{"formula": "amorphous-phase InGaZnO4", "case": "O atom (of a hydroxyl; neighbours Zn at 2.00 Å (which has 5 O), Zn at 2.07 Å (4 O), In at 2.16 Å (6 O); H at 0.994 Å; 0.99 Å from the defect) at interstitial H (charge +1; as a hydroxyl; nearest metals Zn at 2.3 Å, Zn at 2.4 Å, Zn at 2.5 Å, In at 2.5 Å and In at 2.7 Å)", "xc": "r2SCAN", "remark": "not checked against measurements; a learned potential made the glass; without the cell's charged background, about 0.2 eV higher per unit of positive charge; with the core hole its sign may differ", "O 1s XPS binding energy shift (initial-state approximation) referenced to the mean of all O sites in the defect-free film [eV]": 0.61, "initial-state O 1s core-level binding energy shift relative to the same atom in the defect-free structure [eV]": 1.28}